BiSeI (P21/m)
functional: rev-vdW-DF2
hole conductivity effective mass (directional harmonic mean): 0.870 mₑ

Al2ZnSnN4 (Pm), same cell size and shape as Sc2ZnSnN4
functional: r²SCAN
hole conductivity effective mass (directional harmonic mean): 0.519 mₑ

SnWO5 (C2)
functional: MS2
hole conductivity effective mass (directional harmonic mean): 3.091 mₑ

LiLu2NbO6 (P21/c), +1.6% biaxial strain in the (010) plane, other dimensions held
functional: r²SCAN
remark: doubtful
hole conductivity effective mass (directional harmonic mean): 2.465 mₑ

Zr4IrRh3As4 (P-43m)
functional: rSCAN
hole conductivity effective mass (directional harmonic mean): 0.323 mₑ

ordered PbS0.25Te0.75 (R-3m), -3% biaxial strain parallel to (0001)
functional: r²SCAN
remark: doubtful: the gap is so narrow that the bands may be inverted
hole conductivity effective mass (directional harmonic mean): 0.131 mₑ

LaLu2NbO7 (Cmcm)
functional: PBEsol
hole conductivity effective mass (directional harmonic mean): 1.780 mₑ

Ba2YInAg2S2Se4 (C2/m), +1.5% [100] uniaxial strain
functional: r²SCAN
hole conductivity effective mass (directional harmonic mean): 0.521 mₑ
strain energy Es: 1.011 meV atom⁻¹
uniaxial stress (tension positive): 0.837 GPa